{"compound": "B6P2AsSb3", "space_group": "P3m1", "system": "neutral Sb vacancy (site 2 of 3), 48-atom cell", "method": "r²SCAN", "net spin moment of the cell [μB]": 1, "largest spin moment on one atom [μB]": 0.380}
{"compound": "KOsF6", "space_group": "R-3", "system": "(11-20) surface, t_film = 11.3 Å", "method": "optPBE-vdW", "remark": "doubtful: it includes the strain energy of another functional's geometry", "surface energy [J/m²]": 0.22}